formula, symmetry, case, theory, result
AgCuCdSiTe₄, "I-4, No. 82", -, mTASK, hole conductivity effective mass (directional harmonic mean) 0.285 mₑ
Nb₆Fe₇, "R-3m, No. 166", under 8 GPa pressure, PBEsol+DMFT, computed band-gap energy 0.0 eV